| compound | symmetry | case | theory | DOS near EF (about ±0.4 eV) [states/eV per atom] |
|---|---|---|---|---|
| tetragonal W3Mo3Ni2 | P4mm, No. 99 | neutral point defect Ni_Mo (next to 6 Mo, 4 Ni and 2 W), 32-atom cell | HSE03 | 0.690 |
| cubic V6GeSb | Pm-3, No. 200 | neutral point defect Sb_Ge, 32-atom cell | HSE06 | 0.597 |
| Ta3B4 | Immm | Ca substituting for Ta (7-fold site), 1 in 15 | PBEsol | 0.226 |
| tetragonal Ca2Zn3Ga4Al | P-4m2, No. 115 | neutral point defect Zn_Ga (site 2 of 3), 40-atom cell | HSE06 | 0.239 |
| monoclinic Pt2AgB | P21/m, No. 11 | point defect Zn_Ag, 1 in 8 | HSE06 | 0.192 |
| tetragonal Ba2ZnAl7 | P-4m2, No. 115 | point defect Sr_Ba, 1 in 8 | PBEsol | 0.297 |
| orthorhombic LaY3In2 | Pmc21, No. 26 | - | HSE12 | 0.720 |
| tetragonal Sc2TiGa9 | P4/mmm, No. 123 | - | vdW-DF2 | 0.418 |
| tetragonal ZnGa3Al12 | P4/mmm, No. 123 | point defect In_Al (site 3 of 5), 1 in 24 | r2SCAN | 0.343 |
| Ba2Pt3PdGa4 | C222 | Sn substituting for Ga (site 3 of 3), 1 in 12 | N12 | 0.545 |
| trigonal Ti6AlPb | P-3m1, No. 164 | - | r2SCAN | 1.002 |
| RuO2 | P42/mnm | Ag substituting for Ru, 1 in 8 | HSE06 | 0.310 |